Task: estimate the HSE06 with spin-orbit coupling result for BaAg$_{2}$As$_{2}$ in I4/mmm.
Answer: computed band gap 0.00 eV

Q: What does r²SCAN+rVV10 give for SrSiF$_{6}$ in R-3m?
A: The computed band gap is 8.73 eV.

Task: estimate the DFT-HSE06 result for AgCuGa$_{2}$Se$_{4}$ in I-4.
Answer: computed band gap 1.32 eV

Task: estimate the DFT-HSE06 result for rutile SnO2 in P42/mnm.
Answer: computed band gap 2.93 eV
Experiment gives it a band gap of 3.6 eV (tetragonal).

Q: What does DFT-HSE06 give for Li$_{2}$Te in P6$_{3}$/mmc?
A: The computed band gap is 2.78 eV.

Q: What does DFT-r2SCAN give for HfCuSn in P63mc?
A: The computed band gap is 0.00 eV.

Task: estimate the DFT-HSE06 result for Li$_{2}$BiTe$_{3}$ in P-1.
Answer: computed band gap 0.53 eV

Task: estimate the DFT-HSE06 result for LaN$_{2}$ in C2/c.
Answer: computed band gap 0.00 eV

Task: estimate the DFT-r2SCAN result for BaNiSn$_{3}$ in I4mm.
Answer: computed band gap 0.00 eV

Q: What does DFT-HSE06 give for MgZn$_{2}$Se$_{3}$ in Cc?
A: The computed band gap is 2.84 eV.

Q: What does DFT-r2SCAN give for Ba$_{3}$AlSb$_{3}$ in Cmce?
A: The computed band gap is 0.78 eV.

Task: estimate the DFT-HSE06 result for Na2ZnO2 in P21/c.
Answer: computed band gap 3.12 eV

Task: estimate the GW (G0W0 from HSE06) result for Mg$_{2}$TeSe in R3m.
Answer: computed band gap 3.60 eV

Q: What does r²SCAN+U give for Gd$_{2}$Ni$_{2}$O$_{5}$ in P4/mmm?
A: The computed band gap is 1.10 eV.

Task: estimate the DFT-HSE06 result for Sr$_{2}$Ga$_{2}$O$_{5}$ in Ima2.
Answer: computed band gap 3.43 eV

Task: estimate the G0W0 with spin-orbit coupling result for Ba$_{2}$SrWO$_{6}$ in C2/m.
Answer: computed band gap 4.78 eV

Task: estimate the DFT-HSE06 result for In$_{2}$V$_{2}$O$_{7}$ in Cm.
Answer: computed band gap 2.24 eV

Task: estimate the r²SCANh result for Sr$_{4}$Ge$_{3}$O$_{10}$ in Cmce.
Answer: computed band gap 5.27 eV

Q: What does r²SCANh give for CaMgTe$_{2}$ in R-3m?
A: The computed band gap is 2.68 eV.

Task: estimate the DFT-r2SCAN result for TiFePd6 in P4/mmm.
Answer: computed band gap 0.00 eV

Q: What does evGW0 give for ferroelectric LiTaO$_{3}$ in R3c?
A: The computed band gap is 6.18 eV.
Experiment gives it a band gap of 4.8 eV.

Q: What does DFT-r2SCAN give for Mn$_{3}$P in I-4?
A: The computed band gap is 0.00 eV.

Task: estimate the DFT-HSE06 result for AgSbS in Pnma.
Answer: computed band gap 0.86 eV

Task: estimate the r²SCANh result for Rb$_{4}$As$_{2}$S$_{5}$ in Cc.
Answer: computed band gap 3.05 eV